{"formula": "uncovered (111) face of aluminum", "case": "surface Al atom (bonded to 6 Al, and to Cl of the adsorbate; 0.4 Å above the adsorbate-free surface's top heavy atom; one of 2 alike) beside reacted Cl2 (split into 2 × Cl (on Al)), coverage 0.91 × 10¹⁴ cm⁻²", "xc": "RPBE ΔSCF on r2SCAN+rVV10 geometries", "remark": "its lab check passed, but had no case like this; other products may be lower", "Al 2p3/2 binding energy (referenced to the Fermi level, calibrated to one measured line) [eV]": 73.02, "ΔBE(Al 2p3/2) vs. the substrate peak [eV]": 0.38}
{"formula": "ZrO2(-111) (monoclinic, clean surface)", "case": "Al atom (bonded to 2 C and Cl, and to O of the surface) of intact adsorbed AlMe2Cl, coverage 0.75 × 10¹⁴ cm⁻²", "xc": "HSE06 ΔSCF on r2SCAN+rVV10 geometries", "remark": "its lab check passed, but had no case like this; its calibration, in a metal, may not carry over", "binding energy E_b of the aluminum 2p3/2 level with respect to the vacuum level of the surface without adsorbates (calibrated to one measured line) [eV]": 78.20}
{"formula": "HfO2(001) (monoclinic, clean surface)", "case": "Al atom (in AlCl2; bonded to 2 Cl, and to 2 O of the surface) of reacted AlCl3 (split into AlCl2 (on Hf and O) and Cl (on Hf)), coverage 0.95 × 10¹⁴ cm⁻²", "xc": "PBEsol ΔSCF on r2SCAN+rVV10 geometries", "remark": "its lab check passed, but had no case like this; the surface is metastable, as it has a lower form; its calibration, in a metal, may not carry over; other products may be lower", "binding energy E_b of the aluminum 2p3/2 level with respect to the vacuum level of the surface without adsorbates (calibrated to one measured line) [eV]": 79.30}
{"formula": "F-terminated amorphous Al2O3 (7.2 F nm⁻²)", "case": "surface Al atom (bonded to 4 O and F, and to O of the adsorbate; 1.8 Å below the adsorbate-free surface's top heavy atom) beside intact adsorbed RuO4, coverage 0.90 × 10¹⁴ cm⁻²", "xc": "HSE06 ΔSCF on r2SCAN+rVV10 geometries", "remark": "its lab check passed, but had no case like this; one small patch, and a learned potential made the glass; the surface is metastable, as it has a lower form; its calibration, in a metal, may not carry over", "binding energy E_b of the aluminum 2p3/2 level with respect to the vacuum level of the surface without adsorbates (calibrated to one measured line) [eV]": 81.85}
{"formula": "Si0.5Ge0.5(100)-(2×1), with one H on each dimer atom", "case": "Al atom (in C4H10AlO; bonded to O and C, and to Si of the surface) of the adsorbed product of the step Si-H* + AlMe2(OiPr) → Si-AlMe(OiPr)* + CH4, coverage 0.82 per nm²", "xc": "PBEsol ΔSCF on r2SCAN+rVV10 geometries", "remark": "its lab check passed, but had no case like this; one random arrangement of the alloy; its calibration, in a metal, may not carry over; the product may have lower forms", "binding energy E_b of the aluminum 2p3/2 level with respect to the vacuum level of the surface without adsorbates (calibrated to one measured line) [eV]": 78.02}
{"formula": "AlN(0001) with 0.75 F per top-layer Al atom", "case": "Al atom (bonded to 3 Cl, and to 2 F of the surface) of intact adsorbed AlCl3, coverage 1.00 × 10¹⁴ cm⁻²", "xc": "r2SCAN ΔSCF on r2SCAN+rVV10 geometries", "remark": "its lab check passed, but had no case like this; the slab has an unscreened polarization field; partly dissociated, with a bond stretched by over 18%; the slab's own field lowers the top's lines by roughly 0.55 eV against the substrate's; its calibration, in a metal, may not carry over; at best metastable, as a reacted form is lower; a bond of the surface opens", "binding energy E_b of the aluminum 2p3/2 level with respect to the vacuum level of the surface without adsorbates (calibrated to one measured line) [eV]": 82.46}
{"formula": "clean GaN(10-10)", "case": "Al atom (in CH3Al; bonded to C, and to 2 N and Ga of the surface) of reacted AlMe3 (split into CH3Al (on Ga and N) and 2 × CH3 (on Ga)), coverage 1.01 × 10¹⁴ cm⁻²", "xc": "HSE06 ΔSCF on r2SCAN+rVV10 geometries", "remark": "its lab check passed, but had no case like this; its calibration, in a metal, may not carry over; other products may be lower", "binding energy E_b of the aluminum 2p3/2 level with respect to the vacuum level of the surface without adsorbates (calibrated to one measured line) [eV]": 79.17}
{"formula": "amorphous Ta2O5 with a surface OH density of 4.7 nm⁻²", "case": "Al atom (in C3H8AlO2; bonded to 2 O, and to 2 O of the surface) of the adsorbed product of the step O-AlMe(OiPr)* + H2O → O-Al(OH)(OiPr)* + CH4 (earlier: AlMe2(OiPr) monomer binds at O-H and loses Me as CH4), coverage 0.79 × 10¹⁴ cm⁻²", "xc": "HSE06 ΔSCF on r2SCAN+rVV10 geometries", "remark": "its lab check passed, but had no case like this; one small patch, and a learned potential made the glass; the surface is metastable, as it has a lower form; its calibration, in a metal, may not carry over; the product may have lower forms", "binding energy E_b of the aluminum 2p3/2 level with respect to the vacuum level of the surface without adsorbates (calibrated to one measured line) [eV]": 78.56}